orthorhombic Co5Al6 [#71] | r2SCAN | elastic shear modulus: 112 GPa | Young's modulus: 269 GPa
cubic strontium dichloride, (1 1 1) face | r2SCAN | VBM depth below vacuum: 7.6 eV
orthorhombic Hf5B6 [#65] | r2SCAN | volume: 12 Å³ per atom
trigonal vanadium hemicarbide [#164] | r2SCAN | elastic shear modulus: 98 GPa | Young's modulus: 258 GPa
NaCaNiH6 [F-43m] | r2SCAN (remark: the crystal is unstable) | energy cost of H2 loss: 0.25 eV per molecule
monoclinic ordered HgGeAs1.5P0.5 [#5], (1 1 -1) face | r2SCAN | surface energy γ: 0.5 J/m²
hexagonal lithium iodide | r2SCAN+rVV10 | crystallographic density D_x: 3.46 g cm⁻³ | energy relative to competing phases: -937 meV atom⁻¹ | energy of cohesion: 2.90 eV/atom; vs experiment: LiI (Fm-3m): density = 4.06 g/cm³ (298 K), cohesive energy = 128.5 kcal/mol, or 2.786 eV per atom
PdSeI2 [P-1], (001) surface | r2SCAN+rVV10 | VBM depth below vacuum: 5.7 eV
orthorhombic YAl2N3 [#36] | AFQMC on cohesion (against r2SCAN) | AFQMC correction to E_coh: 0.05 eV/atom
tetragonal CaPbN2 [#115], spin-restricted | r2SCAN | elastic shear modulus: 22.1 GPa | Young's modulus: 61.5 GPa
monoclinic Ca3Fe3(AsO4)4 [#14] | r2SCAN+U | volume: 14 Å³ per atom
triclinic CoTi5Se10 [#2] | r2SCAN | volume: 21 Å³ per atom
Y2MgSe4 spinel | r2SCAN | net magnetic moment μ: 0.0 μB/atom
RbOH [Cmc21] | r2SCAN | crystallographic density D_x: 3.61 g cm⁻³ | energy relative to competing phases: -194 meV atom⁻¹ | energy of cohesion: 3.38 eV/atom; vs experiment: RbOH (P21/m): density = 3.203 g/cm³ (284 K)
tetragonal Zr5Co4Ni [#123] | r2SCAN | largest site-resolved magnetic moment: 1.54 μ_B | magnetization: 0.00 T | abs(P(E_F)): 0.00 % | energy of the lowest non-ferromagnetic order relative to the ferromagnetic state: -7 meV per magnetic atom
orthorhombic CuP4Se4I [#64] | r2SCAN+rVV10 | net magnetic moment μ: 0.0 μB/atom
alpha-bismuth sesquioxide [#14] | r2SCAN | energy cost of O2 loss: 4.28 eV per molecule | first-step weight loss due to O2 release: 10.3 %
orthorhombic Ti2PdCu2 [#71], spin-restricted | r2SCAN | crystallographic density D_x: 7.81 g cm⁻³ | energy of cohesion: 4.50 eV/atom | N(E_F): 0.739 per eV per atom
orthorhombic YCo2Zn10 [#69] | r2SCAN | net magnetic moment μ: 0.2 μB/atom
cubic Y4RuGa12 [#229], (1 1 0) face | r2SCAN | surface energy γ: 1.3 J/m²
Y(NO3)3 [R3] | r2SCAN | elastic shear modulus: 8 GPa | Young's modulus: 21 GPa
Ta2AlC MAX phase [#194] | r2SCAN | formation energy per atom: -0.6 eV/atom
trigonal CrTa2S6 [#162] | r2SCAN | largest site-resolved magnetic moment: 3.07 μ_B | magnetization: 0.27 T | abs(P(E_F)): 100 % | energy of the lowest non-ferromagnetic order relative to the ferromagnetic state: 36 meV per magnetic atom
tetragonal CrO(PO4) [#85] | HSE06+D3 | computed energy band gap: 3.6 eV
triclinic Zn3In2O6 [#1] | HSE06 | volume: 13 Å³ per atom
rhombohedral tristrontium aluminate [#148] | HSE06 | computed energy band gap: 4.9 eV; vs experiment: Sr3Al2O6 (Pa-3): band gap = 6.3 eV
cubic Zr6ZnSn [#225] | r2SCAN | first-step H2 uptake by mass: 0.51 %
triclinic RbScHBP2O9 [#2] | r2SCAN | net magnetic moment μ: 0.0 μB/atom
tetragonal FeCrTeO6 [#102] | spin-polarised G0W0 from r2SCAN (with r2SCAN+U's spin-orbit coupling added) | exchange splitting of the conduction band edge from G0W0 on top of r2SCAN including spin-orbit coupling: 0.82 eV | spin–orbit-corrected G₀W₀(r²SCAN) bandgap: 2.22 eV | energy of the lowest unoccupied d level above the conduction band minimum (G0W0 on r2SCAN, with SOC): 0.00 eV
tetragonal BeCdSn2P4 [#82] | r2SCAN+rVV10 | volume: 22 Å³ per atom
tetragonal SrCuZn2Ge [#107] | r2SCAN | crystallographic density D_x: 6.16 g cm⁻³ | energy of cohesion: 2.83 eV/atom | N(E_F): 0.309 per eV per atom
CaBiVO5 [Pbca] | r2SCAN+U | formation energy per atom: -2.5 eV/atom